Simulation summary

formula & space group & method & remark & mixing energy relative to SrSiO3 and SrSiS3 in the Pm-3m structure [meV/atom] \\
\hline
O3 S3 Si2 Sr2 & No. 69 & PBEsol & doubtful: the cell and its end members may not have kept one structure & 249.5 \\